When the reaction O-[C4H12NSi]* + Hf(MeCp)2Me2 → O-Hf(MeCp)2Me* + [C4H12NSi]Me (Hf(MeCp)2Me2 = dimethylbis(methylcyclopentadienyl)hafnium) at a full inhibitor layer of bis(dimethylamino)dimethylsilane (bound by SiMe2(NMe2)2 + H* → SiC4H12N* + C2H7N; 2.1 per nm²), less one molecule per cell, on amorphous SiO2 with 4.1 OH per nm² (1.45 nm² cell, gas at 10 Pa) is calculated with transition-state theory on rev-vdW-DF2//r2SCAN+rVV10 (remark: not checked against measurements; a higher saddle may lie on the way; from a constrained structure, not a true saddle; one patch of a glass that a learned potential made; the reference layer relaxed to a lower form; the slab has a lower form; the true top may be higher; with estimated vibrations), the log10 of the net rate per site in s⁻¹, ignoring competing reactions (150 °C) is -27.8, the log10 of the net rate per site in s⁻¹, ignoring competing reactions (250 °C) is -23.0 and the log10 of the net rate per site in s⁻¹, ignoring competing reactions (350 °C) is -19.7.